{"formula": "SiO2(101) surface (α-cristobalite) bearing 4.9 OH/nm² as single silanols", "case": "reaction O-Sn(NMe2)3* + H2O → O-Sn(NMe2)2(OH)* + HNMe2 (co-reactant's ligand exchange; following O-H* + Sn(NMe2)4 → O-Sn(NMe2)3* + HNMe2; the grafted Sn is bonded to one O of the surface), 1.63 nm² surface cell", "xc": "r²SCAN+rVV10", "remark": "this method missed its lab check on barriers; a barrierless path may exist; a lower path may exist", "forward reaction barrier from the adsorbed state [eV]": 0.17, "relative energy of the transition state (zero = separated reactants) [eV]": -0.62, "energy barrier of the reverse surface reaction, from adsorbed products [eV]": 0.29, "Ea,overall incl. desorption (largest energy increase from any state to a later one) [eV]": 0.80}
{"formula": "bare copper (111) facet", "case": "etch step CH3Cl(g) → CH3 (on 3 Cu) + Cl (on 3 Cu) (CH3Cl breaking its C-Cl bond), 0.88 nm² surface cell", "xc": "r²SCAN+rVV10", "remark": "not checked against measurements", "intrinsic barrier from the adsorbed state [eV]": 0.71, "apparent activation barrier relative to the separated reactants [eV]": 0.26, "activation energy of the reverse reaction [eV]": 1.90, "highest overall barrier between any state and a later state on the energy profile [eV]": 0.71}
{"formula": "H/Si(001)-(2×1) with one subsurface Ge atom under the active site", "case": "reaction SiCl2(g) + H* → SiHCl2* (insertion in a surface bond) at a surface Si atom, 2.36 nm² surface cell", "xc": "rev-vdW-DF2//r²SCAN+rVV10", "remark": "not checked against measurements", "forward reaction barrier from the adsorbed state [eV]": 0.65, "relative energy of the transition state (zero = separated reactants) [eV]": 0.09, "activation energy of the reverse reaction [eV]": 1.81, "energetic span δE, max(Ej − Ei) with state j after state i [eV]": 0.65}
{"formula": "Si(100)-(2×1) with 0.5 ML OH and 0.5 ML H, one of each per dimer, every OH on the same side of the dimer row", "case": "reaction O-H* + SiH2(NEt2)2 → O-SiH2(NEt2)* + HNEt2 (first ligand exchange), 1.18 nm² surface cell", "xc": "ωB97M-V//r²SCAN+rVV10 with a CCSD(T) cluster correction", "remark": "r2SCAN+rVV10 missed its lab check on barriers; crowded by its periodic images", "forward reaction barrier from the adsorbed state [eV]": 0.32, "relative energy of the transition state (zero = separated reactants) [eV]": -0.56, "energy barrier of the reverse surface reaction, from adsorbed products [eV]": 0.90}
{"formula": "(0001)-oriented β-Si3N4 covered by OH and NH species at respective areal densities of 6.0 and 6.0 per nm²", "case": "etch step (*N)2(*NH)Si(OH) + H2O(g) → (*N)2Si(OH)2···*NH2 (H2O adding across the Si-N back bond (to *NH)), 1.50 nm² surface cell", "xc": "HSE06-D3(BJ)//r²SCAN+rVV10 with a ωB97M-V cluster correction", "remark": "r2SCAN+rVV10 missed its lab check on barriers; the surface is metastable, as it has a lower form", "ΔE‡ relative to the adsorbed reactants [eV]": 2.10, "transition state energy ETS referenced to the free reactants [eV]": 1.54, "reverse barrier height [eV]": 0.55}
{"formula": "hydroxylated β-Ga2O3(010), with 5.8 terminal OH and 5.8 bridging OH per nm²", "case": "reaction O-H* + InCp → O-In* + CpH (first ligand exchange), 1.37 nm² cell", "xc": "rev-vdW-DF2//r²SCAN+rVV10", "remark": "r2SCAN+rVV10 missed its lab check on barriers", "forward reaction barrier from the adsorbed state [eV]": 0.64, "relative energy of the transition state (zero = separated reactants) [eV]": 0.03, "energy barrier of the reverse surface reaction, from adsorbed products [eV]": 0.87, "Ea,overall incl. desorption (largest energy increase from any state to a later one) [eV]": 0.64}
{"formula": "clean germanium (001) 2×1 surface under an equibiaxial in-plane strain of +1.5%", "case": "reaction AsH3(g) → AsH2* + H* (dissociative adsorption) at the two atoms of one dimer (bare Ge and bare Ge), 2.64 nm² surface cell", "xc": "RPBE//r²SCAN+rVV10", "remark": "r2SCAN+rVV10 missed its lab check on barriers", "forward reaction barrier from the adsorbed state [eV]": 0.69, "relative energy of the transition state (zero = separated reactants) [eV]": 0.49, "activation energy of the reverse reaction [eV]": 1.52}
{"formula": "amorphous ZrSiO4", "case": "reaction Si-O + H2O → Si-OH + H-O of one molecule with one Si-O bond, at one 1.64 Å bond picked as typical, with the attacked Si bonded to 4 O, and the leaving O to 1 Si and 2 Zr at angles of 113° and 132° to the bond", "xc": "r²SCAN+rVV10", "remark": "barely checked against measurements; a learned potential made the glass; other bonds change too; probably about 0.2 eV too low, to judge by coupled cluster on molecules; the search is unsure in glasses with a metal; the highest of 3 saddles; the H passes by way of another atom; includes the molecule's move from another atom, where it may react more easily; a higher saddle may lie on the way", "ETS − E(lowest state of the molecule beside the bond) [eV]": 2.08}
{"formula": "otherwise hydrogen-covered 4H-SiC(0001)", "case": "reaction BH2* → BH* + H* (decomposition of an adsorbed fragment; the group's H moves to a surface Si atom that is two bonds from its site) at two neighbouring top atoms (Si-BH2 and bare Si), 0.98 nm² surface cell", "xc": "rev-vdW-DF2//r²SCAN+rVV10", "remark": "r2SCAN+rVV10 missed its lab check on barriers", "energy barrier [eV]": 0.66, "activation energy of the reverse reaction [eV]": 0.13}
{"formula": "a-HfO2 surface, F surface density 6.7 nm⁻²", "case": "ligand transfer F* + BCl3 → Cl* + BFCl2, which hands Cl to a top Hf atom (originally bonded to 5 F and 1 O), 1.19 nm² surface cell", "xc": "r²SCAN+rVV10", "remark": "this method missed its lab check on barriers; a higher saddle may lie on the way; a lower path may exist; much of the barrier may be the way back from a partly reacted state; one patch of a glass that a learned potential made; the barrier may be largely the molecule's release from another site; the surface is metastable, as it has a lower form", "intrinsic barrier from the adsorbed state [eV]": 1.23, "apparent activation barrier relative to the separated reactants [eV]": -0.14, "transition-state energy relative to the adsorbed products [eV]": 0.61}
{"formula": "unmodified (-111) face of monoclinic-phase ZrO2", "case": "etch step CH3Cl(g) → CH3 (on 1 O) + Cl (on 1 Zr) (CH3Cl breaking its C-Cl bond), 1.33 nm² surface cell", "xc": "RPBE//r²SCAN+rVV10", "remark": "not checked against measurements", "intrinsic barrier from the adsorbed state [eV]": 1.43, "apparent activation barrier relative to the separated reactants [eV]": 1.52, "activation energy of the reverse reaction [eV]": 2.11, "highest overall barrier between any state and a later state on the energy profile [eV]": 1.52}
{"formula": "AlN(10-10) with full NH2 coverage of the surface Al sites and full H coverage of the surface N sites (one per site)", "case": "reaction N-AlMe(OiPr)* + NH3 → N-Al(NH2)(OiPr)* + CH4 (co-reactant's ligand exchange; following N-H* + AlMe2(OiPr) → N-AlMe(OiPr)* + CH4; the grafted Al is bonded to one N and one NH2 of the surface), 0.93 nm² surface cell", "xc": "rev-vdW-DF2//r²SCAN+rVV10", "remark": "r2SCAN+rVV10 missed its lab check on barriers; a lower path may exist", "forward reaction barrier from the adsorbed state [eV]": 2.12, "relative energy of the transition state (zero = separated reactants) [eV]": 1.74, "energy barrier of the reverse surface reaction, from adsorbed products [eV]": 2.34}
{"formula": "clean ruthenium (0001) surface", "case": "reaction AlCl3 → AlCl2* + Cl* (dissociative adsorption), 1.01 nm² surface cell", "xc": "RPBE//r²SCAN+rVV10", "remark": "r2SCAN+rVV10 missed its lab check on barriers; a barrierless path may exist", "forward reaction barrier from the adsorbed state [eV]": 0.07, "relative energy of the transition state (zero = separated reactants) [eV]": -1.03, "activation energy of the reverse reaction [eV]": 0.21}
{"formula": "H-covered GaN(0001), strained by +3.0% in its plane", "case": "reaction H* + H* → H2(g) (recombinative desorption) at two neighbouring top atoms (Ga-H and Ga-H), H coverage of 3/4 monolayer, surface supercell of 1.11 nm²", "xc": "RPBE//r²SCAN+rVV10", "remark": "r2SCAN+rVV10 missed its lab check on barriers", "energy barrier [eV]": 2.23, "energy barrier of the reverse surface reaction, from adsorbed products [eV]": 0.26}
{"formula": "unmodified (10-10) surface of B4-type (wurtzite) ZnO", "case": "etch step *OH + *OH → *O + H2O(g) (H2O forming from OH and a neighbouring OH; once the site has reacted with 2 HCl), 1.34 nm² surface cell", "xc": "HSE06-D3(BJ)//r²SCAN+rVV10", "remark": "not checked against measurements; the initial surface may have a lower form", "reaction barrier [eV]": 1.99, "transition-state energy relative to the adsorbed products [eV]": 0.99}
{"formula": "a-Al2O3 slab with 7.2 surface OH per nm²", "case": "reaction [C2H5O]* + Mo(PhEt)2 → [C2H5O]Mo(PhEt)* + PhEt (Mo(PhEt)2 = bis(ethylbenzene)molybdenum) at a full inhibitor layer of ethanol (bound by EtOH + OH* → C2H5O* + H2O; 5.4 per nm²), 1.11 nm² supercell", "xc": "HSE06-D3(BJ)//r²SCAN+rVV10", "remark": "not checked against measurements; an unconfirmed saddle; crowded by its periodic images; one patch of a glass that a learned potential made; the slab has a lower form", "transition-state energy relative to the adsorbed state [eV]": 3.05}
{"formula": "clean (111) surface of platinum", "case": "reaction Hacac → C5H7O2* + H* (by C-H scission, with further changes of bonds; Hacac = acetylacetone (enol)), 1.07 nm² supercell", "xc": "r²SCAN+rVV10", "remark": "this method missed its lab check on barriers; its electronic state is in doubt", "transition-state energy relative to the adsorbed state [eV]": 0.80, "ΔETS (vs. separated reactants) [eV]": -0.72}
{"formula": "OH-functionalized amorphous InGaZnO4 (6.9 groups/nm²)", "case": "reaction O-H* + InCl3 → O-InCl2* + HCl (first ligand exchange), 1.16 nm² supercell", "xc": "r²SCAN+rVV10", "remark": "this method missed its lab check on barriers; a lower path may exist; one patch of a glass that a learned potential made", "barrier height ΔE‡ referenced to the adsorbed reactant state [eV]": 1.33, "transition state energy ETS referenced to the non-interacting reactants [eV]": -1.00, "reverse energy barrier from the product state before desorption [eV]": 0.05, "overall ΔE‡ including the desorption step (greatest rise from any state to any that follows it) [eV]": 1.70}
{"formula": "clean (110) surface of molybdenum", "case": "reaction AlEt3 → AlEt2* + Et* (AlEt3 = triethylaluminium), 1.12 nm² supercell", "xc": "r²SCAN+rVV10", "remark": "this method missed its lab check on barriers", "transition-state energy relative to the adsorbed state [eV]": 0.11, "ΔETS (vs. separated reactants) [eV]": -2.50}
{"formula": "pristine NiSi(010) in the Pnma setting, where b is the smallest lattice parameter", "case": "reaction MoOCl4 → MoOCl3* + Cl*, 1.13 nm² supercell", "xc": "rev-vdW-DF2//r²SCAN+rVV10", "remark": "r2SCAN+rVV10 missed its lab check on barriers; a structure isn't fully relaxed; the path was followed in a higher electronic state; the slab has a lower form", "transition-state energy relative to the adsorbed state [eV]": 0.05, "ΔETS (vs. separated reactants) [eV]": -3.59}